Computed values

At the PBEsol level, an As atom occupying a Fe lattice site (AsFe) in FeAl₆ (Cmcm) (1 in 4) shows a DOS near EF (about ±0.4 eV) of 0.416 states/eV per atom. According to r2SCAN, a P atom occupying a Se lattice site (PSe) in Cu₃AsSe₄ (P4̄3m) (25% P) has a DOS near EF (about ±0.4 eV) of 0.445 states/eV per atom. At the PBEsol+SOC level, NpPt3 (P63/mmc) shows a DOS near EF (about ±0.4 eV) of 1.638 states/eV per atom, a maximum atom-resolved spin moment of 2.753 Bohr magnetons and a magnitude of the largest atomic orbital magnetic moment of 3.525 Bohr magnetons. According to r2SCAN, Mg₂PdGa₃ (P6₃/mmc) (remark: doubtful) has a DOS near EF (about ±0.4 eV) of 0.258 states/eV per atom. At the r2SCAN level, Ti2RhPtCu2Al2 (P-4m2) shows a DOS near EF (about ±0.4 eV) of 0.528 states/eV per atom. According to PBEsol, a neutral Sb vacancy (VSb) in Sn₃Sb₂As (I4/mmm) (30-atom cell) has a DOS near EF (about ±0.4 eV) of 0.492 states/eV per atom. At the r2SCAN-L level, Ag substituting for Ta in D022 TaAl3 (I4/mmm) (1 in 9) shows a DOS near EF (about ±0.4 eV) of 0.224 states/eV per atom. According to HSE06, a Sc atom occupying an Al lattice site (ScAl) in beta-cobalt aluminide (1 in 16) has a DOS near EF (about ±0.4 eV) of 0.239 states/eV per atom. At the r2SCAN level, YCu2AlGa (Fmm2) shows a DOS near EF (about ±0.4 eV) of 0.448 states/eV per atom and an energy relative to the composition-weighted average of YCu₂Ga₂ and YCu₂Al₂ in their I4/mmm forms of -2.178 meV/atom. At the HSE06 level, neutral Mg on the Al site (MgAl) in CaMgAl (C2/m) (36-atom cell) shows a DOS near EF (about ±0.4 eV) of 0.446 states/eV per atom. According to HISS, neutral La on the Au site (LaAu) (4-fold site) in La₂RhAu₃Zn₄ (P4̄m2) (30-atom cell) has a DOS near EF (about ±0.4 eV) of 0.480 states/eV per atom. At the N12 level, MgTi₂Pd₄Zn (R3̄m) shows a DOS near EF (about ±0.4 eV) of 0.898 states/eV per atom. According to HSE06, a neutral Al vacancy (VAl) (site 1 of 6) in Al₆N₄PSb (Cm) (24-atom cell) has a DOS near EF (about ±0.4 eV) of 0.041 states/eV per atom. According to LDA, CoRh₃Pt₂Al₈ (Cm) has a DOS near EF (about ±0.4 eV) of 0.323 states/eV per atom. According to HSE06, Si substituting for Al (next to 6 Al, 2 Nb and 4 Ti) in Ti4NbAl5 (Cm) (1 in 15) has a DOS near EF (about ±0.4 eV) of 0.481 states/eV per atom. According to HSEsol, MnFe₃Ni (R3m) has a DOS near EF (about ±0.4 eV) of 0.445 states/eV per atom, a spin polarization near the Fermi level of -28.57 % and a maximum atom-resolved spin moment of 3.436 Bohr magnetons. At the PBEsol level, a Zn atom occupying an Al lattice site (ZnAl) in CoAl₂ (P4/mmm) (1 in 16) shows a DOS near EF (about ±0.4 eV) of 0.441 states/eV per atom. According to r2SCAN, Zr₂RhCo (Cmcm) has a DOS near EF (about ±0.4 eV) of 0.580 states/eV per atom, a shear modulus (VRH average) of 54.38 GPa, a VRH Young's modulus of 146.8 GPa, a polycrystalline Poisson's ratio ν (Hill average) of 0.350, a vL (polycrystal) of 5.325 km s⁻¹ and an aggregate shear-wave velocity VS of 2.557 km s⁻¹. According to r2SCAN+D3(BJ), TaRh3 (P63/mmc) has a DOS near EF (about ±0.4 eV) of 0.540 states/eV per atom. At the HSE06 level, a neutral Al vacancy (VAl) (site 3 of 6) in PtNiCu₂Al₆ (P3m1) (30-atom cell) shows a DOS near EF (about ±0.4 eV) of 0.189 states/eV per atom. According to r2SCAN, W3AgRh8 (P-1) (middle pair) has a DOS near EF (about ±0.4 eV) of 0.676 states/eV per atom and an E_int of the pair (< 0 for attraction) of -0.104 eV. At the r2SCAN+SOC level, a Ta atom occupying a Nb lattice site (TaNb) in niobium(III) oxide (C2/c) (25% Ta) shows a DOS near EF (about ±0.4 eV) of 0.236 states/eV per atom. According to PBEsol, the neutral H interstitial (Hᵢ) in Sr₂NiAuN (P4/mmm) (30-atom cell) has a DOS near EF (about ±0.4 eV) of 0.482 states/eV per atom. According to r2SCAN+SOC, a Rh atom occupying a Ti lattice site (RhTi) in C54 titanium disilicide (25% Rh) has a DOS near EF (about ±0.4 eV) of 0.345 states/eV per atom.